We ran r²SCAN on a vanadium dopant on a Nb site (14-fold site) in Nb6CP2 (C2/m) (on 1 of 18 sublattice sites) and found that its substitution energy is 0.5 eV.
When the (11-20) surface of RbCrVCl6 (P312) (9.3 Å film) is calculated with r²SCAN, the surface energy is 0.3 J/m2.
When the (101) surface plane of γ-zirconium monohydride (P42/mmc) (thickness t = 10.8 Å) is calculated with r²SCAN, the distance between the film's outermost nuclei is 9.787 Å and the shortest distance between two atoms is 1.996 Å.
We ran HSE on As substituting for Sn in IrSn (P-3m1) (1 in 18) and found that its density of states within about 0.4 eV of the Fermi level is 0.297 states/eV per atom.
We ran HSE on a neutral Ta vacancy (site 4 of 5) in Ta5VCN5 (P3m1) (48-atom cell) and found that its density of states within about 0.4 eV of the Fermi level is 0.161 states/eV per atom.
When RhTaZr2 (P4/mmm) is calculated with GGA-PBEsol, the density of states within about 0.4 eV of the Fermi level is 0.907 states/eV per atom.
We ran r²SCAN on Al3NbTi2 (P-3m1) and found that its formation energy is -0.3 eV/atom.
We ran r²SCAN+D3(BJ)-ATM on AgPd2La3 (R-3c) and found that its volume is 28 Å³/atom.
When SnPb2CaTe4 (P2/m) is calculated with GGA-PBEsol (remark: doubtful), the hole mass (harmonic mean over directions) is 0.076 m_e.
We ran r²SCAN on the (010) surface of CaMnF6 (C2/m) (8.6 Å film) and found that its surface energy is 0.7 J/m2.
When a Ge dopant on an As site in Pd2AsTe (P21/c) (on 1 of 8 sublattice sites) is calculated with BEEF-vdW, the density of states within about 0.4 eV of the Fermi level is 0.467 states/eV per atom.
We ran GGA-PBEsol on Nb4RuRhAl6 (P-3m1) and found that its transverse speed of sound in a polycrystal is 3.842 km/s and its elastic Debye temperature is 513.1 K.
We ran PBEsol+DMFT on an Y dopant on a Ti site in Heusler AlCo2Ti (Fm-3m) (on 1 of 8 sublattice sites) and found that its largest lasting moment of a d shell in the paramagnet is 0.341 μB and its largest instantaneous moment of a d shell is 1.584 μB.
When Ni2Cu4SnSb7 (Pm) is calculated with GGA-PBEsol, the density of states within about 0.4 eV of the Fermi level is 0.439 states/eV per atom.
When FeCdCs4F8 (Cmmm) is calculated with PBE0 (remark: doubtful: it includes the strain energy of another functional's geometry), the energy of mixing from Cs2CdF4 and Cs2FeF4 in the I4/mmm structure is -1.771 meV/atom.
When a Sn dopant on a Pb site in NbAlPb2O6 (Fm-3m) (on 1 of 8 sublattice sites) is calculated with vdW-DF3-opt2 (remark: doubtful: it includes the strain energy of another functional's geometry), the substitution energy is 0.4 eV.